{"formula": "monoclinic CdHg5S6", "sg": "Pm, no. 6", "case": "-2.25% biaxial strain in the (001) plane", "xc": "DFT-PBEsol", "remark": "doubtful: it includes the strain energy of another functional's geometry", "total energy per atom referenced to zero strain [meV atom⁻¹]": -1.241}